Q: What does HSE06-D3//r²SCAN+rVV10 give for atomic hydrogen on the bare MgO(100) surface (areal density of adsorbates: 0.71 nm⁻²) (remark: not checked against measurements)?
A: The adsorption energy, negative when adsorption is favourable is -0.62 eV and the adsorption energy referenced to half a gas-phase H2 molecule is 1.64 eV.

Task: estimate the transition-state theory on ωB97M-V//r²SCAN+rVV10 result for Mo(CO)6 adsorbed on amorphous Si2N2O with 1.7 NH2, 3.4 OH and 3.4 NH per nm² (1.18 nm² cell, gas at 10 Pa) (remark: not checked against measurements; one patch of a glass that a learned potential made; the slab has a lower form).
Answer: base-10 logarithm of the equilibrium fractional coverage of the intact adsorbate at 250 °C, without reactions -7.3

Task: estimate the rev-vdW-DF2 result for an ordered monolayer of the thiol C6H5F9S (R-SH → RS* + ½ H2, R = 1H,1H,2H,2H-perfluorohexyl) on bare Ag(111) substrate (3.47 × 10¹⁴ molecules/cm², 1 per cell) (remark: this kind of calculation missed its lab check; without the metal adatoms that real thiolates bind; such changes were mostly too negative).
Answer: overlayer-induced change in work function ΔW 0.96 eV

Q: What does rev-vdW-DF2 give for N at a subsurface interstitial site of Rh(111) (most favorable subsurface site in the top 2.15 Å for the most weakly adsorbed atom at a coverage of 5.3 N atoms per nm² (3 per supercell), the rest left on the surface) (remark: this method missed its lab check on pure metals)?
A: The E − E(N on surface) is 1.38 eV.

Task: estimate the ωB97M(2)//PBE0-D3(BJ) result for the gas-phase reaction TaCl4(O2CH) → TaCl4 + O2CH (remark: not checked against measurements).
Answer: bond dissociation enthalpy, ΔH_298 415.8 kJ/mol

Task: estimate the HSE06 on r²SCAN geometries result for a Ga atom (neighbours O at 1.80, 1.84, 1.89 and 1.91 Å; nearest metal Ga at 2.88 Å; 3.98 Å from the defect) at interstitial H (charge 0; as H on metal; nearest metals Zn at 1.9 Å, Ga at 1.9 Å, Ga at 2.2 Å, Ga at 2.9 Å and Zn at 2.9 Å) in amorphous Ga-Zn oxide (Ga:Zn = 5:1) (remark: a learned potential made the glass; this method's Ga and In couplings were 30 to 70% too small in two measured radicals; the isotropic part lacks core polarization; this form is never the stable one in HSE06).
Answer: isotropic component of the ⁶⁹Ga hyperfine coupling tensor 33.1 MHz, principal ⁶⁹Ga hyperfine coupling constant of smallest magnitude 28.1 MHz, intermediate-magnitude principal value of the ⁶⁹Ga hyperfine tensor 28.5 MHz and principal ⁶⁹Ga hyperfine coupling constant of largest magnitude 42.6 MHz

Task: estimate the r²SCAN+rVV10 result for a single Ru adatom on bare C54-TiSi2(001) (remark: the adatom is metastable, as it's lower once it enters or rearranges the surface; the thin slab distorts; the surface is metastable, as it has a lower form).
Answer: d(ad–Si), shortest, most stable site 2.24 Å, elevation above the unadsorbed surface's outermost atom at the energetically lowest site 1.47 Å, Bader charge at the most stable site -1.39 e and magnitude of the adatom's Hirshfeld magnetic moment (spin only) at the lowest-energy site 0.00 Bohr magnetons

Q: What does r²SCAN with half a core hole give for an O atom (neighbours Ga at 1.86 Å (which has 4 O), Ga at 1.87 Å (4 O), Ga at 1.89 Å (5 O)) in amorphous Ga2O3 (defect-free, quenched sample 1, 1 eV broadening, energy scale calibrated to ZnO's measured peak) (remark: not checked against measurements; a learned potential made the glass)?
A: The X-ray absorption cross-section σ at O K-edge peak 1 of 3 is 1.36 Mb, the O K-edge XAS peak cross-section (peak 2 of 3) is 0.92 Mb and the photoabsorption cross-section σ at the 3rd of 3 O K-edge peaks is 0.53 Mb.

Q: What does transition-state theory on rev-vdW-DF2//r²SCAN+rVV10 give for the reaction Mo(NtBu)2(NMe2)2 → Mo(NtBu)2(NMe2)* + NMe2* (Mo(NtBu)2(NMe2)2 = bis(tert-butylimido)bis(dimethylamido)molybdenum) at a full inhibitor layer of pyridine (bound by pyridine → C5H4N* + ½ H2; 4.5 per nm²), less one molecule per cell, on TiN (100), bare (1.78 nm² supercell, gas pressure 10 Pa) (remark: not checked against measurements; a product has no bond to the surface, and might desorb; from a constrained structure, not a true saddle; with estimated vibrations)?
A: The log10 of the rate constant of the reverse reaction in s⁻¹ at 250 °C is 10.5.

Q: What does r2SCAN meta-GGA give for D022-TiGa3 (I4/mmm) (r2SCAN structure)?
A: The ρλ along the a axis at constant λ is 14.0 ×10⁻¹⁶ Ω m², the ρλ along the c axis at constant λ is 15.1 ×10⁻¹⁶ Ω m² and the ratio λ/⟨σ⟩ of mean free path to direction-averaged conductivity (constant λ) is 14.3 ×10⁻¹⁶ Ω m².

Task: estimate the r2SCAN meta-GGA result for an In atom (bonded to 6 O; 2.69 Å from the defect) at interstitial H (charge -1; as a hydroxyl; nearest metals In at 2.6 Å, In at 2.7 Å, In at 2.8 Å, In at 2.9 Å and In at 3.0 Å) in glassy In2O3 (remark: not checked against measurements; a learned potential made the glass; metals trap two of the electrons, and in HSE06 such forms are almost never as stable as charge +1; includes a lasting rearrangement of the glass; without the cell's charged background, about 0.2 eV higher per unit of positive charge; with the core hole its sign may differ).
Answer: In 1s binding energy shift in the initial-state approximation, relative to the In mean in the pristine film -0.43 eV and initial-state ΔBE(In 1s) vs. the same atom without the defect -0.32 eV

Q: What does r²SCAN+rVV10//rev-vdW-DF2 give for solid C3H6Cl6Si3 (SMILES Cl[Si]1(Cl)C[Si](Cl)(Cl)C[Si](Cl)(Cl)C1) (molecular crystal, space group P-1, 2 formula units per primitive cell) (remark: the same calculation in rev-vdW-DF2 missed its lab check on differences between like compounds; melting and decomposition are ignored)?
A: The decimal logarithm of the saturated vapour pressure in Pa at 25 °C is -1.4, the decimal logarithm of the saturated vapour pressure in Pa at 75 °C is 1.1, the decimal logarithm of the saturated vapour pressure in Pa at 125 °C is 2.9, the decimal logarithm of the saturated vapour pressure in Pa at 175 °C is 4.3 and the sublimation temperature at 1 Torr vapor pressure is 376 K.

Task: estimate the r²SCAN-D4//ωB97X-D3(BJ) result for the gas-phase electron-impact dissociative ionization RuBr4 + e⁻ → Br⁺ + RuBr3 + 2e⁻ (remark: not checked against measurements).
Answer: thermodynamic energy threshold E_thr at 0 K 14.05 eV

Task: estimate the r2SCAN meta-GGA result for orthorhombic nickel monosilicide (NiSi) (Pnma, no. 62) (structure type: MnP, cell edges: b < a < c, loading: [010] compression, stress state: uniaxial) (remark: not well converged with the k-mesh, so an early peak may not be real).
Answer: true stress in compression at 6% strain 2.62 GPa

Q: What does DFT (PBEsol) give for a supported Mo_2 cluster on bare AlN(10-10) (not reacted with the substrate) (remark: the same calculation in r2SCAN+rVV10 missed its lab check)?
A: The energy of the heaped or upright form less the flat-lying form is 2.12 eV.

Task: estimate the harmonic transition-state theory on r²SCAN+rVV10//rev-vdW-DF2 result for the reaction Ta(N(CH3)2)N* + H* → TaN* + HN(CH3)2* on N-terminated ε-TaN(10-11) (remark: the same calculation in rev-vdW-DF2 missed its lab check on barriers; the saddle is only one stage's, and another may be higher; a lower path, on which other bonds change too, may exist; DFT didn't follow the whole path).
Answer: log10 of the forward reaction rate per site in s⁻¹ at unit coverages and 200 °C -15.8, log10 of the forward reaction rate per site in s⁻¹ at unit coverages and 300 °C -10.9, log10 of the forward reaction rate per site in s⁻¹ at unit coverages and 400 °C -7.4 and 300 °C reverse rate constant per site at unit coverages, log10(k/s⁻¹) 0.6

Q: What does RPA@PBEsol//r²SCAN+rVV10 give for the AlCl3 adsorption complex on clean Ru(0001) (non-dissociative adsorption, θ = 0.99 nm⁻²) (remark: not checked against measurements; counts from the monomer, though the vapour can be largely dimers; at best metastable, as a reacted form is lower in r2SCAN+rVV10)?
A: The adsorption energy, negative when adsorption is favourable is -2.02 eV.

Q: What does HSE06-D3(BJ)//r²SCAN+rVV10 with a ωB97M-V cluster correction give for the etch step (*N)2(*NH)Si(OH) + HCOOH(g) → (*N)(*NH)Si(OCHO)(OH) + *NH (HCOOH breaking the Si-N back bond (to *N)) on NH2/NH-terminated β-Si3N4(0001) (6.0 NH2/nm², 6.0 NH/nm²) (A_cell = 1.50 nm²) (remark: r2SCAN+rVV10 missed its lab check on barriers; a higher saddle may lie on the way)?
A: The E_act (adsorbed reactants → TS) is 1.92 eV, the barrier height relative to the separated reactants is 1.23 eV, the reverse energy barrier ΔE‡ relative to an intermediate is 0.20 eV and the overall barrier height (largest energy of any state relative to any preceding state) is 1.92 eV.

Q: What does r²SCAN ΔSCF give for silicon-site tin paired with an oxygen vacancy (SnSi–VO) in alpha-quartz silica (charge +2, atom: O with 1 Si at 1.63 Å and 1 Sn at 1.93 Å, 1.9 Å from the defect) (remark: such values missed their lab check)?
A: The final-state term of the O 1s CLS (referenced to the defect-free bulk) is -0.75 eV.

Task: estimate the r²SCAN+rVV10 result for the reaction Si-H + H2S → Si-SH + H2 of one molecule with one Si-H bond in hydrogenated amorphous silicon nitride (SiN:H) with 20% H (modelled as Si44N62H26) (at one 1.48 Å bond picked as typical, with the attacked Si bonded to 1 H and 3 N, and the leaving H to 1 Si, in the product) (remark: the glass is a bond-switching model).
Answer: r(Si_attacked–S_molecule) 2.09 Å

Q: What does HSE06 (partly with r²SCAN force constants) + T-matrix and Boltzmann transport give for silicon-site barium (BaSi) in 3C-silicon carbide (q = +2, S = 4/2, without phonon–carrier scattering, n_def = 1×10²⁰ cm⁻³) (remark: the same calculation in r2SCAN missed its lab check on dopants that give free carriers; the defect's scattering is probably a little low; leaves out scattering by the defect's spin or reorientation; may not be converged in the phonon mesh)?
A: The LTC at 300 K with a 20 nm boundary MFP is 30.0 W/(m·K), the LTC at 300 K with a 100 nm boundary MFP is 65.2 W/(m·K) and the LTC at 300 K with a 1000 nm boundary MFP is 102 W/(m·K).

Q: What does DFT (PBEsol) give for Zn on Co's site in B20 CoSi (P213) (remark: not checked against measurements)?
A: The change in defect formation energy at -1.5% volumetric strain under hydrostatic deformation is 123 meV, the change in defect formation energy at +1.5% volumetric strain under hydrostatic deformation is -120 meV, the ΔE_f at -2% biaxial strain in the (001) plane is 202 meV, the ΔE_f at +2% biaxial strain in the (001) plane is -189 meV, the formation energy change ΔE_form (uniaxial stress ∥ [100], -1% strain) is 36 meV and the formation energy change ΔE_form (uniaxial stress ∥ [100], +1% strain) is -35 meV.

Q: What does RPBE on PBEsol geometries give for Rh on Cu's site at the 1/2⟨110⟩ 60° dislocation in Cu (Fm-3m) (Burgers vector 1/2⟨110⟩, line along ⟨110⟩, glide plane (111), one defect per 7.6 Å of line) (remark: the same calculation in r2SCAN missed its lab check)?
A: The dislocation binding energy E_b (E_b > 0 means attraction) is 0.06 eV.

Q: What does PBEsol on HSE06 geometries give for oxygen-site carbon paired with interstitial hydrogen (C_O–H_i) in α-alumina (charge 0, spin 1/2, about C1 symmetry, nucleus: Al with 5 O at 1.83 to 2.04 Å and 1 C at 2.08 Å, 2.08 Å from the atom with the most spin) (remark: the isotropic part lacks core polarization)?
A: The isotropic component of the aluminum-27 hyperfine interaction is 72.7 MHz and the axial part b of the aluminum-27 hyperfine interaction (A∥ = A_iso + 2b) is 9.60 MHz.

Q: What does HSE06+rVV10 on r²SCAN+rVV10 geometries give for a single Mo atom on a free-standing 1H-MoS2 sheet one layer thick, with one S vacancy on its upper face, stretched 6% biaxially (remark: the same calculation in r2SCAN+rVV10 missed its lab check)?
A: The binding strength at the deepest site, measured from the isolated atom (positive if bound) is 4.61 eV, the transition-state energy relative to the isolated atom, for passage through the sheet is -3.73 eV, the energy change from an adatom on the pristine sheet to the most stable site is -2.23 eV and the energy at the top of the pass-through path measured from the adatom state on the pristine monolayer is -1.35 eV.

Q: What does HSE06 hybrid DFT give for Ru on Mo's site in 2H-MoS2 (P63/mmc) (remark: a lower state may be missing)?
A: The lower end of the stable charge-state range is -1 e.

Q: What does r²SCAN+rVV10 give for H2O adsorbed on a full inhibitor layer of aniline (bound by aniline + OH* → C6H6N* + H2O; 2.7 per nm²) on amorphous TiO2 film surface with an areal OH density of 4.1/nm² (in-plane cell area 1.46 nm²) (remark: one patch of a glass that a learned potential made)?
A: The Δμ per cell on adsorption (positive for positive end outward) is 0.03 e Å, the ΔZPE for adsorption is 0.10 eV and the ΔS_ads^harm at 250 °C, 1 bar is -146 J/(mol K).

Task: estimate the optB88-vdW//rev-vdW-DF2 result for Si2Cl6 adsorbed on Si-terminated hexagonal MoSi2(10-11) (remark: the same calculation in rev-vdW-DF2 missed its lab check).
Answer: surface binding energy of the adsorbate, E_b (negative if bound) -0.72 eV and energy of formation from HCl(g), SiH4(g) and H2(g) -5.63 eV

Task: estimate the rev-vdW-DF2 result for the band of the bend of OH bonded to two Hf (the 3rd highest in wavenumber of 5 such; one mode per cell) at the reacting site after the step O-H* + HfBr4 → O-HfBr3* + HBr on hydroxylated monoclinic HfO2(-111), with 2.3 terminal OH and 2.3 bridging OH per nm² (1.3 nm² cell) (remark: such values missed their lab check in r2SCAN+rVV10; the product may have lower forms).
Answer: harmonic wavenumber 771 cm^-1

Q: What does PBE0-D3(BJ)//ωB97X-D3(BJ) give for the Fe(C2H4)(CO)3⁻ + CO⁺ ion-pair channel of gas-phase Fe(C2H4)(CO)4 under electron impact (remark: not checked against measurements; the double hybrid and the other functionals disagree)?
A: The thermodynamic energy threshold E_thr at 0 K is 13.41 eV.

Q: What does HSE06 (relaxed in HSE06) give for substitutional Cl at the O site in low-density amorphous InGaZnO4 (ρ = 4.75 g/cm³) (O site with Zn–O = 2.06 Å and In–O = 2.07, 2.09 Å before defect formation, E_F = E_CBM, chemical potentials from ½Cl2 and ½O2) (remark: a learned potential made the glass; not checked against measurements; one site in one model)?
A: The defect formation energy, q = +1 is 0.91 eV.

Task: estimate the r²SCAN + T-matrix and Boltzmann transport result for Pd on Si's site in diamond cubic Si (Fd-3m) (neutral) (remark: this method missed its lab check; rough, as its electronic state depends on the k-points; rough, as an atom is too loosely held to be harmonic).
Answer: defect concentration for a 10% reduction in lattice thermal conductivity at 300 K 3.3e+17 cm^-3 and defect concentration for a 50% reduction in lattice thermal conductivity at 300 K 1.2e+19 cm^-3